Q: What does r2SCAN give for ScRhPtAl [F-43m]?
A: The mean Bader basin volume V_Bader of Sc is 9.2 Å³, the mean Bader basin volume V_Bader of Rh is 20.7 Å³, the mean Bader basin volume V_Bader of Pt is 24.7 Å³ and the mean Bader basin volume V_Bader of Al is 6.9 Å³.

Task: estimate the r2SCAN shifted to the HSE06 gap+SOC result for silver tetraiodozincate [Pmn21].
Answer: refractive index at 589 nm for light polarized along a 2.21, refractive index n along [010] at λ = 589 nm 2.23 and refractive index along the c axis at 589 nm 2.25

Q: What does r2SCAN give for Hf4C3S [R-3m]?
A: The CIELAB lightness is 65, the a* (CIELAB colour) is 5, the CIELAB yellow-blue coordinate b* is 8 and the CIELAB chroma C* is 9.

Task: estimate the r2SCAN+rVV10 result for Ag(NH3)CN [Pbcm].
Answer: E_above_hull 181 meV per atom, atomisation energy per atom 3.97 eV atom⁻¹ and crystallographic density Dx 3.37 g/cm3

Q: What does r2SCAN+rVV10 give for La3CoSb [Pm-3m]?
A: The mean Bader charge on lanthanum atoms is 1.05 e, the mean Bader charge on cobalt atoms is -1.29 e and the mean Bader charge on antimony atoms is -1.86 e.

Q: What does r2SCAN shifted to the HSE06 gap give for pyrochlore cadmium pyroantimonate?
A: The zero-frequency electronic refractive index is 1.98, the high-frequency dielectric constant ε∞ is 3.91, the refractive index at 589 nm is 2.03, the photon energy hν at the 1 per micron onset of direct absorption is 3.22 eV, the computed optical absorption onset relative to Eg is 0.96 eV and the photon energy hν at the 10 per micron onset of direct absorption is 4.72 eV.

Task: estimate the r2SCAN result for MgZn17In [R3m].
Answer: zz component of the Mg electric-field-gradient tensor in its principal axis system 0.57 ×10²¹ V/m², quadrupole asymmetry parameter for magnesium 0.00, magnitude of the Mg quadrupole coupling constant 2.77 MHz, highest ν_NQR(Mg) 0.830 MHz, zz component of the In electric-field-gradient tensor in its principal axis system 6.21 ×10²¹ V/m² and quadrupole asymmetry parameter for indium 0.00

Q: What does r2SCAN+rVV10 give for KTl2PaI8 [P2/m]?
A: The protactinium 5f occupation number per atom is 1.7, the band center ε_5f − E_VBM of occupied Pa states is -1.72 eV, the iodine 5p occupation number per atom is 5.2 and the band center ε_5p − E_VBM of occupied I states is -1.85 eV.